DFT results

1. gaseous ZnMe(nPr), name: methyl(propyl)zinc: B2GP-PLYP-D3(BJ)//ωB97X-D3(BJ) vertical IE 8.87 eV
2. gaseous SiMe3(NCO), name: (isocyanato)trimethylsilane: B2GP-PLYP-D3(BJ)//ωB97X-D3(BJ) (remark: not checked against measurements) vertical IE 10.48 eV, IE_ad 9.64 eV
3. gaseous SbCl2, name: antimony dichloride: CCSD(T)//ωB97X-D3(BJ) (remark: not checked against measurements) vertical IE 8.33 eV, IE_ad 8.28 eV, vertical electron affinity (VEA) 1.65 eV
4. gaseous IrCp(CO)(PMe3), name: carbonyl(cyclopentadienyl)(trimethylphosphine)iridium: ωB97M-V//ωB97X-D3(BJ) (remark: not checked against measurements) vertical IE 6.58 eV, IE_ad 6.25 eV
5. gaseous InO, name: indium monoxide: PBE0-D3(BJ)//ωB97X-D3(BJ) (remark: not checked against measurements) vertical IE 8.98 eV, adiabatic IP (cation fragments into a weakly bound complex) 8.88 eV, vertical electron affinity (VEA) 1.81 eV, adiabatic electron affinity E_ea 2.06 eV, vertical detachment energy of the anion 2.10 eV
6. gaseous RuHF3, name: trifluorohydridoruthenium: ωB97M-V//ωB97X-D3(BJ) (remark: not checked against measurements; a ground state's spin is unsure) vertical IE 10.90 eV, IE_ad 10.63 eV, vertical electron affinity (VEA) 1.62 eV, adiabatic electron affinity E_ea 3.15 eV
7. gaseous FeH(CO)4, name: tetracarbonylhydridoiron: r²SCAN-D4//ωB97X-D3(BJ) (remark: not checked against measurements) vertical IE 8.61 eV, IE_ad 8.42 eV
8. gaseous C(OH)2, name: dihydroxocarbon: PBE0-D3(BJ)//ωB97X-D3(BJ) (remark: not checked against measurements) vertical IE 9.63 eV, IE_ad 8.78 eV, adiabatic electron affinity (AEA) with the anion as a loose complex of fragments 1.57 eV, vertical detachment energy of the anion (weakly bound fragments) 1.36 eV
9. gaseous MoO2Cl(NEt2), name: chloro(diethylamido)dioxomolybdenum: r²SCAN-D4//ωB97X-D3(BJ) (remark: not checked against measurements) vertical IE 9.07 eV, vertical electron affinity (VEA) 0.47 eV, adiabatic electron affinity E_ea 1.45 eV, vertical detachment energy of the anion 2.30 eV
10. gaseous RhF(CO)2, name: dicarbonylfluororhodium: r²SCAN-D4//ωB97X-D3(BJ) (remark: not checked against measurements) vertical IE 9.64 eV, IE_ad 9.58 eV, vertical electron affinity (VEA) 1.60 eV, adiabatic electron affinity E_ea 2.11 eV, vertical detachment energy of the anion 2.60 eV
11. gaseous AlCl2(OiPr), name: dichloro(isopropoxo)aluminium: CCSD(T)//ωB97X-D3(BJ) (remark: not checked against measurements) vertical IE 10.92 eV, IE_ad 9.99 eV, adiabatic electron affinity E_ea 0.94 eV, vertical detachment energy of the anion 2.35 eV
12. gaseous Zr(NCO)4, name: tetrakis(isocyanato)zirconium: PBE0-D3(BJ)//ωB97X-D3(BJ) (remark: not checked against measurements) vertical IE 10.57 eV, IE_ad 10.42 eV, vertical electron affinity (VEA) 1.23 eV, adiabatic electron affinity E_ea 1.68 eV, vertical detachment energy of the anion 2.53 eV